Computed values

Crystal; Symmetry; System; Method; Remark; Top optical phonon [cm-1]
AlNiRuMo; #216; -; HSE; "doubtful; without LO-TO splitting"; 304
BeCd3Se4; I-42m; on the lattice of BeZn3Se4; r²SCAN; without LO-TO splitting; 601
Al3Cu2NiZr3; #189; -; GGA-PBEsol; without LO-TO splitting; 354
In2GaAsBi2; #119; -; PET-MAD-S 1.6 (machine-learned potential); without LO-TO splitting; 198
SnZn2SiAs4; #121; at a pressure of 0.5 GPa; GGA-PBEsol; without LO-TO splitting; 405
Pt4S7Te; R3m; -; PET-MAD-S 1.6 (machine-learned potential); without LO-TO splitting; 335
Ti4Ta2C3; #156; -; SevenNet-0 (machine-learned potential); without LO-TO splitting; 592
Ge13C; #119; under biaxial strain of +1% in the (001) plane; PET-OMAD-S (machine-learned potential); without LO-TO splitting; 460
VLiTe2; #194; -; GGA-PBEsol; without LO-TO splitting; 348
Zn2Sc2Ba; #65; -; GGA-PBEsol; without LO-TO splitting; 227
SnY2CaO6; #146; under biaxial strain of +4.5% in the (10-10) plane; MACE-MPA-0 (machine-learned potential); without LO-TO splitting; 538
Sc3GeO; #221; -; vdW-DF3-opt2; without LO-TO splitting; 528
HfSSe; #156; under biaxial strain of -2.4% in the (0001) plane; r2SCAN+D3(BJ); without LO-TO splitting; 338
NbTiVSi6; Fmm2; -; GGA-PBEsol; without LO-TO splitting; 364
NiYC2; #38; -; GGA-PBEsol; without LO-TO splitting; 1358
AlInPdBa; #160; -; GGA-PBEsol; without LO-TO splitting; 270